Calculated properties

DFT-HSE06 run on diamond cubic Si (Fd-3m), interstitial Zr, charge +2, spin 1, about C3v symmetry, nucleus: Si with 4 Si at 2.35 to 2.53 Å and 1 Zr at 2.79 Å, 2.79 Å from the atom with the most spin, mean of 3 alike finished: Voronoi atomic spin population ρ = 0.076 electrons, local p-channel spin population (PAW-sphere projection) = 0.012 electrons, integrated d spin density inside the atomic PAW sphere = 0.004 electrons